According to r2SCAN meta-GGA, NaLaSe2 (space group C2/m) has a formation energy per atom of -2.0 eV/atom. At the r2SCAN meta-GGA level, CoNi2Ge4 (space group C2/m) shows a formation energy per atom of -0.1 eV/atom. At the r2SCAN+rVV10 level, HgMoTi2 (space group P4/mmm) shows a formation energy per atom of -0.2 eV/atom. At the r2SCANh level, Sr8Ag7Cu(AsO4)8 (space group Cmm2) shows a formation energy per atom of -1.8 eV/atom. At the r2SCAN meta-GGA level, Pt2Zr3N2 (space group R-3m) shows a formation energy per atom of -1.3 eV/atom. At the r2SCAN meta-GGA level, Zr4C3 (space group C2/m) shows a formation energy per atom of -0.8 eV/atom. At the r2SCAN meta-GGA level, Ba3Ta2VO9 (space group P-3m1) shows a formation energy per atom of -3.2 eV/atom. According to r2SCAN+D4, PtGe2Se6 (space group C2/m) has a formation energy per atom of -0.3 eV/atom.